{"formula": "Cd2ZnSSe2", "sg": "Pm", "case": "Br substituting for Se (site 3 of 4), 1 in 8", "xc": "DFT-r2SCAN", "ΔE_sub [eV]": 0.96}
{"formula": "Pd2Pt9Ru", "sg": "P4/mmm, No. 123", "case": "Al_Pt center (site 1 of 4), 1 of 18 replaced", "xc": "DFT-HSE06", "remark": "doubtful: it includes the strain energy of another functional's geometry", "ΔE_sub [eV]": -3.25}
{"formula": "magnesium acetylide", "sg": "P42/mnm, No. 136", "case": "Te_Mg center, 1 of 8 replaced", "xc": "DFT-r2SCAN", "ΔE_sub [eV]": 5.60}
{"formula": "GeBi2Te4", "sg": "R-3m, No. 166", "case": "Hg_Bi center, 1 of 8 replaced", "xc": "DFT-r2SCAN", "remark": "doubtful: it includes the strain energy of another functional's geometry", "ΔE_sub [eV]": 0.91}
{"formula": "BiSb3Te3", "sg": "C2/m", "case": "Se substituting for Te (next to 3 Sb), 1 in 18", "xc": "PET-MAD-S 1.6+D3(BJ) (machine-learned potential)", "ΔE_sub [eV]": -0.12}
{"formula": "aluminum diboride", "sg": "P6/mmm, No. 191", "case": "Ga_B center, 1 of 48 replaced", "xc": "DFT-r2SCAN", "ΔE_sub [eV]": 3.52}
{"formula": "gallium(II) sulfide", "sg": "R-3m, No. 166", "case": "Ru_Ga center, 1 of 14 replaced", "xc": "r2SCAN+D3(BJ)", "ΔE_sub [eV]": 2.86}
{"formula": "alpha-AuTi", "case": "Ca_Ti center, 1 of 16 replaced", "xc": "SOGGA", "ΔE_sub [eV]": 1.80}
{"formula": "Si3CGe2", "sg": "P3m1, No. 156", "case": "As_Ge center (site 1 of 2), 1 of 8 replaced", "xc": "DFT (LDA)", "remark": "doubtful: it includes the strain energy of another functional's geometry", "ΔE_sub [eV]": -0.09}
{"formula": "SrPtGa", "sg": "P-6m2", "case": "Hg substituting for Ga, 1 in 8", "xc": "DFT-r2SCAN", "remark": "doubtful", "ΔE_sub [eV]": 0.54}
{"formula": "Cu6ZnGa", "sg": "P-6m2", "case": "Au substituting for Cu (site 1 of 2), 1 in 18", "xc": "AM05", "remark": "doubtful: it includes the strain energy of another functional's geometry", "ΔE_sub [eV]": 0.05}
{"formula": "full-Heusler AlMn2Ti", "case": "Sn_Al center, 1 of 8 replaced", "xc": "DFT-PBEsol", "ΔE_sub [eV]": 0.55}
{"formula": "ordered In0.5Al0.5N", "sg": "Pmm2, No. 25", "case": "Cd_In center (site 1 of 2), 1 of 12 replaced", "xc": "DFT-HSE06", "remark": "doubtful: it includes the strain energy of another functional's geometry", "ΔE_sub [eV]": 2.58}
{"formula": "ordered CdS0.5Se0.5", "sg": "Pm, No. 6", "case": "Cu_Cd center (site 1 of 6), 1 of 12 replaced", "xc": "DFT-PBEsol", "ΔE_sub [eV]": 1.35}
{"formula": "NiAu5In4", "sg": "P-1", "case": "Ag substituting for In (next to 4 Au and 2 Ni), 1 in 12", "xc": "DFT-PBEsol", "remark": "doubtful", "ΔE_sub [eV]": 0.94}
{"formula": "potassium niobate", "sg": "Pm, No. 6", "case": "As_Nb center, 1 of 8 replaced", "xc": "DFT-PBEsol", "ΔE_sub [eV]": 6.29}
{"formula": "Fe3MoZr2", "sg": "R-3m, No. 166", "case": "Nb_Zr center, 1 of 12 replaced", "xc": "SevenNet-l3i5 (machine-learned potential)", "ΔE_sub [eV]": 0.41}
{"formula": "InGaAs2", "sg": "Pmm2", "case": "Al substituting for In (site 1 of 2), 1 in 6", "xc": "DFT-PBEsol", "ΔE_sub [eV]": -0.52}
{"formula": "L12 CrPt3", "sg": "Pm-3m", "case": "Co substituting for Cr, 1 in 8", "xc": "DFT-PBEsol", "remark": "doubtful", "ΔE_sub [eV]": 1.18}
{"formula": "cubic perovskite SrFeO3", "sg": "Pm-3m", "case": "P substituting for O, 1 in 24", "xc": "r2SCAN+rVV10", "remark": "doubtful: it includes the strain energy of another functional's geometry", "ΔE_sub [eV]": 3.02}
{"formula": "ordered CdS0.25Se0.75", "sg": "Pmm2, No. 25", "case": "As_S center, 1 of 4 replaced", "xc": "DFT-HSE06", "remark": "doubtful: it includes the strain energy of another functional's geometry", "ΔE_sub [eV]": 2.56}
{"formula": "ordered CdS0.6Se0.4", "sg": "Immm, No. 71", "case": "P_S center (site 1 of 2), 1 of 9 replaced", "xc": "DFT-PBEsol", "remark": "doubtful: it relaxed to a cell whose proportions differ from the given one's by over 8%", "ΔE_sub [eV]": 2.01}
{"formula": "Al2Ta5TiC4", "sg": "P3m1, No. 156", "case": "Si_Al center (next to 6 Al and 6 Ta), 1 of 8 replaced", "xc": "DFT-r2SCAN", "ΔE_sub [eV]": 0.47}
{"formula": "Ge3N4", "sg": "I41/amd", "case": "Co substituting for Ge (4-fold site), 1 in 12", "xc": "DFT-r2SCAN", "ΔE_sub [eV]": 2.81}
{"formula": "AlGa3Cu4Sc2", "sg": "P-4m2, No. 115", "case": "Ni_Cu center (site 1 of 3), 1 of 16 replaced", "xc": "DFT-PBEsol", "ΔE_sub [eV]": -0.33}
{"formula": "TiLaGe3", "sg": "P63/mmc, No. 194", "case": "Gd_La center, 1 of 6 replaced", "xc": "DFT-r2SCAN", "ΔE_sub [eV]": 0.63}
{"formula": "AlGaO3", "sg": "Cm, No. 8", "case": "N_O center (site 1 of 9), 1 of 27 replaced", "xc": "DFT (LDA)", "remark": "doubtful: it includes the strain energy of another functional's geometry", "ΔE_sub [eV]": 4.53}
{"formula": "La-123", "sg": "P4mm, No. 99", "case": "C_O center (site 3 of 4), 1 of 28 replaced", "xc": "r2SCAN+D4", "ΔE_sub [eV]": 6.98}
{"formula": "ScAgSn", "sg": "P63mc", "case": "In substituting for Sn, 1 in 12", "xc": "DFT-HSE06", "remark": "doubtful", "ΔE_sub [eV]": 0.48}
{"formula": "W3MoCu2Al10", "sg": "P4/mmm", "case": "Pb substituting for Al (next to 6 Al, 2 Cu, 1 Mo and 3 W), 1 in 20", "xc": "PET-MAD-S 1.6 (machine-learned potential)", "ΔE_sub [eV]": 2.59}
{"formula": "YPt4GaAl2", "sg": "R-3m", "case": "Pb substituting for Ga, 1 in 4", "xc": "DFT-r2SCAN", "ΔE_sub [eV]": 3.08}
{"formula": "Rh3V", "sg": "Pm-3m, No. 221", "case": "Cu_V center, 1 of 8 replaced", "xc": "PET-OMat-S (machine-learned potential)", "ΔE_sub [eV]": 1.67}